Computed values

| formula | space group | system | theory | result | lab value |
|---|---|---|---|---|---|
| Pb4MgIn2O8 | P-1 | - | r2SCAN meta-GGA | magnetic moment per atom 0.00 Bohr magnetons per atom | - |
| Al2Se3 | Cc | - | G0W0 from r2SCAN | smallest vertical quasi-particle gap at the G₀W₀ level with an r²SCAN reference 3.59 eV; energy difference between the lowest direct and fundamental quasiparticle gaps (G₀W₀, r²SCAN starting point) 0.00 eV | band gap 3.1 eV (α, monoclinic) |
| La2CI | P63/mmc | - | r2SCAN meta-GGA | magnetic moment per atom 0.00 Bohr magnetons per atom | - |
| CaZn2P2 | P-3m1 | temperature: 600, doping: 21 | scattering in proportion to the density of states in r2SCAN with spin-orbit coupling | Seebeck coefficient α with DOS-proportional scattering at an n-type doping level of 10²¹ cm⁻³ and 600 K -41 uV/K; S (p-type, 10²¹ cm⁻³, 600 K, 1/τ ∝ DOS) 28 uV/K | - |
| ScCuBe4 | P6/mmm | - | r2SCAN meta-GGA | density 3.64 g cm⁻³; energy relative to the most stable decomposition products -1 meV/atom; cohesive energy per atom 4.07 eV/atom; total DOS at the Fermi energy 0.32 per eV per atom | - |
| CuScTe2 | P63mc | - | a calculation of effective masses (r2SCAN on HSE06's structure, without spin-orbit coupling) | hole effective mass in the lightest direction 0.324 m_0; highest hole effective mass in any crystal direction 0.587 m_0; splitting between the top two valence bands at the VBM 0.00 eV | - |
| Sb2O3 | P42/nmc | - | r2SCAN, of the electrons alone, at long wavelengths | Δn 0.104; optical refractive index 2.340 | Sb2O3 (senarmontite): refractive index 2.087 (at 589 nm, natural mineral); Sb2O3 (valentinite, Pccn): size of the birefringence 0.17 (single crystal) |
| Zr(SO4)(SeO3) | P3 | window: 700 1400 | DFT (PBEsol) | wavenumber of the most intense Raman band in the 700–1400 cm⁻¹ region 974 cm⁻¹; Raman scattering efficiency of the strongest peak in the 700–1400 cm⁻¹ range 108.1 10⁻⁹ per cm and steradian; differential Raman cross-section per unit volume summed over all non-LO lines between 700 and 1400 cm⁻¹ 190.7 10⁻⁹ per cm and steradian; integrated intensity of the strongest Raman peak between 700 and 1400 cm⁻¹ relative to the whole spectrum 16 %; frequency of the highest optical mode at q = 0 neglecting LO–TO splitting 1266 cm⁻¹ | - |
| Bi2PtTeSe4 | P3m1 | compare: mixture | RPBE against the same mixture | ΔE_RPBE vs. competing-phase mixture 35 meV/atom | - |
| Na4WO5 | P-1 | - | r2SCAN meta-GGA | r2SCAN-calculated ε_inf 3.18 | - |
| AgP2 | P21/c | - | r2SCAN meta-GGA | electron effective mass 0.46 m_0 | - |
| Ca3Pd4Ge4 | I-43m | - | r2SCAN meta-GGA | V/N 20.7 Å³ per atom | - |